Computed values

We ran DFT (r2SCAN) on CoFe6Mn in Pmm2 (under 16 GPa) and found that its calculated band gap is 0.00 eV.